{"compound": "intermetallic HfTa₂Co₉", "space_group": "R-3m, no. 166", "method": "r2SCAN", "DOS(E_F) [per eV per atom]": 1.15}
{"compound": "BiAsO₃", "space_group": "P2₁/c, no. 14", "method": "r2SCAN+rVV10 shifted to the HSE06 gap", "E_onset (direct absorption, α = 1/μm) [eV]": 4.08, "computed energy difference ΔE (absorption onset minus band gap) [eV]": 0.49, "E_onset (direct absorption, α = 10/μm) [eV]": 4.37, "α_dir(589 nm) [per μm]": 0.00, "ideal solar conversion efficiency of a 0.5 micron thick PV cell without phonon-assisted absorption [%]": 0.0}